{"formula": "La2CoSnO6", "sg": "P4/mmm", "case": "at 9 GPa", "xc": "PET-OMat-S (machine-learned potential)", "mean atomic volume [Å^3/atom]": 12.4}
{"formula": "yttrium lutetium vanadium oxide (YLuV2O8)", "sg": "I-4m2, tetragonal", "xc": "PET-OMAD-S+D3(BJ) (machine-learned potential)", "mean atomic volume [Å^3/atom]": 12.8}
{"formula": "calcium lead platinum oxide (CaPbPt3O8)", "sg": "R3m, rhombohedral", "case": "uniaxially strained by +3% along [11-20]", "xc": "DFT (LDA)", "mean atomic volume [Å^3/atom]": 13.5}
{"formula": "In2TeS", "sg": "R-3m", "xc": "DFT-r2SCAN", "mean atomic volume [Å^3/atom]": 26.2}